When the (1 0 2) surface of Sn2MgO3 (space group Pnma) is calculated with r2SCAN meta-GGA, the E_surf is 0.50 J/m^2.
When the (0 1 0) surface of GaV4N2 (space group Cmcm) is calculated with r2SCAN meta-GGA, the E_surf is 2.11 J/m^2.
When the (3 0 1) surface of MgDy2Si2 (space group P4/mbm) is calculated with r2SCAN meta-GGA, the E_surf is 1.45 J/m^2.
When the (1 0 5) surface of Rh4La3P4 (space group Immm) is calculated with r2SCAN meta-GGA, the E_surf is 1.06 J/m^2.
We ran r2SCAN meta-GGA on the (1 1 0) surface of Ru5Nb3B2 (space group P4/mbm) and found that its E_surf is 3.04 J/m^2.
We ran r2SCAN meta-GGA on the (010) surface of Bi3ScTa12O36 (space group Cm) (remark: may be polar) and found that its E_surf is 1.40 J/m^2.
We ran r2SCAN meta-GGA on the (1 0 1) surface of ZrHfO (space group P21/c) and found that its E_surf is 2.08 J/m^2.
When the (102) surface of In4As3S (space group I-42m) is calculated with r²SCAN+rVV10, the E_surf is 0.52 J/m^2.
When the (1 3 2) surface of Zn5Y2Si (space group Cmcm) is calculated with r²SCAN+rVV10, the E_surf is 1.48 J/m^2.
We ran r2SCAN meta-GGA on the (1 0 0) surface of HgCu2SiTe2S2 (space group C2) and found that its E_surf is 0.26 J/m^2.
When the (1 0 1) surface of WVTa (space group Imma) is calculated with r2SCAN meta-GGA, the E_surf is 3.59 J/m^2.
We ran r2SCAN meta-GGA on the (112) surface of Fe4Co5 (space group I4/mmm) and found that its E_surf is 2.85 J/m^2.
We ran r2SCAN meta-GGA on the (1 0 0) surface of CuSbS (space group Pnma) and found that its E_surf is 0.41 J/m^2.
When the (100) surface of Rb2CaF4 (space group I4/mmm) is calculated with r2SCAN meta-GGA, the E_surf is 0.35 J/m^2.
When the (105) surface of Sr2MnZn2As2O2 (space group I4/mmm) is calculated with r2SCAN meta-GGA, the E_surf is 0.74 J/m^2.
When the (11-23) surface of LiPd (space group P-6m2) is calculated with r2SCAN meta-GGA, the E_surf is 1.28 J/m^2.
We ran r2SCAN meta-GGA on the (103) surface of MoRh2 (space group Pnma) and found that its E_surf is 2.74 J/m^2.
We ran r2SCAN meta-GGA on the (1 1 4) surface of Sn4Ga8CdMg3N16 (space group I-4m2) and found that its E_surf is 1.82 J/m^2.
When the (001) surface of MnFe6Co5 (space group Cmmm) is calculated with r2SCAN meta-GGA, the E_surf is 2.49 J/m^2.
When the (1 0 0) surface of In7LaSe20 (space group Cm) is calculated with r²SCAN+rVV10, the E_surf is 0.19 J/m^2.
We ran r2SCAN meta-GGA on the (2 0 1) surface of Sc4Sb3Te (space group Cmmm) and found that its E_surf is 0.52 J/m^2.
We ran r2SCAN meta-GGA on the (1 1 4) surface of In8CdCu7Te16 (space group I-4) and found that its E_surf is 0.30 J/m^2.
When the (1 1 4) surface of Sn2BeMgP4 (space group I-4) is calculated with r²SCAN+rVV10 (remark: may be polar), the E_surf is 1.04 J/m^2.
We ran r²SCAN+rVV10 on the (1 0 1) surface of ZnCa2AsN (space group P4/mmm) and found that its E_surf is 0.95 J/m^2.
We ran r2SCAN meta-GGA on the (11-21) surface of Ti6O2N (space group P-31m) and found that its E_surf is 2.12 J/m^2.
We ran r²SCAN+rVV10 on the (10-11) surface of Lu2CTe (space group P63/mmc) and found that its E_surf is 1.28 J/m^2.
We ran r2SCAN meta-GGA on the (11-21) surface of AlMoGe (space group P3212) and found that its E_surf is 1.89 J/m^2.
When the (0 0 1) surface of Zn3AgCa2 (space group Cm) is calculated with r²SCAN+rVV10, the E_surf is 0.81 J/m^2.
We ran r2SCAN meta-GGA on the (11-20) surface of Cu5Ca (space group P6/mmm) and found that its E_surf is 1.36 J/m^2.
When the (012) surface of Zr9VO20 (space group P1) is calculated with r²SCAN+U, the E_surf is 1.04 J/m^2.
When the (012) surface of Ag4Cu4Al8Te15S (space group P1) is calculated with r2SCAN meta-GGA, the E_surf is 0.36 J/m^2.
We ran r²SCAN+rVV10 on the (0 0 1) surface of ZnNd3O (space group Cmcm) and found that its E_surf is 1.30 J/m^2.